Simulation summary

Task: estimate the r²SCAN result for the interchange of one B atom and one Mg atom in AlB2-type MgB2 (P6/mmm, #191) (charge: 0).
Answer: formation energy of a pair of neighbouring anti-site defects 5.71 eV

Q: What does r²SCAN give for the interchange of one Cu atom and one Ir atom in thiospinel CuIr2S4 (charge: 0)?
A: The formation energy of a pair of neighbouring anti-site defects is 1.93 eV.

Task: estimate the r²SCAN result for Ag and Pd on each other's sites in AgPdZr2F11 (C2/m) (charge: 0).
Answer: formation energy of a pair of neighbouring anti-site defects 1.10 eV

Q: What does r²SCAN give for the interchange of one Al atom and one Gd atom in Gd3Al5O12 (Ia-3d, #230) (charge: 0)?
A: The formation energy of a pair of neighbouring anti-site defects is 3.71 eV.

Q: What does r²SCAN+rVV10 give for the interchange of one As atom and one Sb atom in SbAs3Se6 (P21/m, #11) (charge: 0)?
A: The formation energy of a pair of neighbouring anti-site defects is 0.03 eV.

Q: What does r²SCAN give for the interchange of one Hf atom and one Ti atom in HfTi3N4 (Pm-3m, #221) (charge: 0)?
A: The formation energy of a pair of neighbouring anti-site defects is -0.21 eV.

Q: What does r²SCAN give for the interchange of one Al atom and one Mn atom in ScMnAl (Imma, #74) (charge: 0)?
A: The formation energy of a pair of neighbouring anti-site defects is 0.02 eV.

Task: estimate the r²SCAN result for the interchange of one Mn atom and one Zr atom in La2MnZrS6 (P21/c, #14) (charge: 0).
Answer: formation energy of a pair of neighbouring anti-site defects 0.48 eV

Q: What does r²SCAN give for the interchange of one Cu atom and one Mn atom in Cu2MnSiSe4 (Pmn21, #31) (charge: 0)?
A: The formation energy of a pair of neighbouring anti-site defects is 0.23 eV.

Task: estimate the r²SCAN result for Al and Pd on each other's sites in Ba2Pd2Al3 (C2/m) (charge: 0).
Answer: formation energy of a pair of neighbouring anti-site defects 0.80 eV

Q: What does r²SCAN give for the interchange of one Sc atom and one Si atom in SrScSi4N7 (P63mc, #186) (charge: 0)?
A: The formation energy of a pair of neighbouring anti-site defects is 4.14 eV.

Q: What does r²SCAN give for Cu and Pd on each other's sites in PdCu4 (P42/m) (charge: 0)?
A: The formation energy of a pair of neighbouring anti-site defects is -0.05 eV.

Q: What does r²SCAN give for the interchange of one Ge atom and one Pd atom in ZrPdGe (Pnma, #62) (charge: 0)?
A: The formation energy of a pair of neighbouring anti-site defects is 2.95 eV.

Task: estimate the r²SCAN result for the interchange of one Rh atom and one Zn atom in Nb2Rh4Zn3 (C2/m, #12) (charge: 0).
Answer: formation energy of a pair of neighbouring anti-site defects 0.40 eV

Task: estimate the r²SCAN result for Al and V on each other's sites in VAl10 (Fd-3m) (charge: 0).
Answer: formation energy of a pair of neighbouring anti-site defects 2.82 eV

Q: What does r²SCAN give for the interchange of one Au atom and one Ru atom in Y4Ru3Au (P4/mmm, #123) (charge: 0)?
A: The formation energy of a pair of neighbouring anti-site defects is -0.13 eV.

Task: estimate the r²SCAN result for the interchange of one Ta atom and one V atom in C15 TaV2 (Fd-3m, #227) (charge: 0).
Answer: formation energy of a pair of neighbouring anti-site defects 1.18 eV

Task: estimate the r²SCAN result for the interchange of one Ga atom and one Pt atom in BaPt2Ga2 (P21/c, #14) (charge: 0).
Answer: formation energy of a pair of neighbouring anti-site defects 1.83 eV

Task: estimate the r²SCAN result for the interchange of one Cu atom and one S atom in covellite CuS (charge: 0) (remark: ends as another defect, in which an exchanged atom lies far from the site that it was given).
Answer: formation energy of a pair of neighbouring anti-site defects 2.84 eV

Task: estimate the r²SCAN result for the interchange of one Ca atom and one La atom in Ca3La3(BO3)5 (P63mc, #186) (charge: 0).
Answer: formation energy of a pair of neighbouring anti-site defects 0.99 eV

Q: What does r²SCAN give for the interchange of one Ni atom and one Ta atom in Ta4Ni2N (Fd-3m, #227) (charge: 0)?
A: The formation energy of a pair of neighbouring anti-site defects is 1.98 eV.

Q: What does r²SCAN+U give for V and Y on each other's sites in YVF7 (P21/c) (charge: 0)?
A: The formation energy of a pair of neighbouring anti-site defects is 2.01 eV.

Q: What does r²SCAN give for the interchange of one Si atom and one V atom in V5Si (Cmmm, #65) (charge: 0)?
A: The formation energy of a pair of neighbouring anti-site defects is 0.11 eV.

Q: What does r²SCAN give for the interchange of one Ca atom and one Li atom in LiCa3OsO6 (R-3c, #167) (charge: 0)?
A: The formation energy of a pair of neighbouring anti-site defects is 1.41 eV.